crystal  system  functional  remark  log k (base 10, s⁻¹) referenced to the adsorbed state, T = 400 °C  log k (base 10, s⁻¹) referenced to the adsorbed state, T = 600 °C  log k (base 10, s⁻¹) referenced to the adsorbed state, T = 800 °C  log k (base 10, s⁻¹) referenced to the adsorbed state, T = 1000 °C
clean Si(001)-2x1  reaction GeH3C4H9(g) → GeH2C4H9* + H* (dissociative adsorption) at the two atoms of one dimer (bare Si and bare Si), cell cross-section 2.36 nm² parallel to the surface  transition-state theory on rev-vdW-DF2//r²SCAN+rVV10  r2SCAN+rVV10 missed its lab check on barriers  9.9  10.4  10.7  11.0